{"compound": "Fe2CoB2 (iron cobalt boride)", "space_group": "P4/mbm, No. 127", "method": "DFT (r2SCAN)", "atomic volume [Å³/atom]": 8.6}
{"compound": "ScTi3C3N", "space_group": "P4/nmm, No. 129", "method": "DFT (r2SCAN)", "atomic volume [Å³/atom]": 10.4}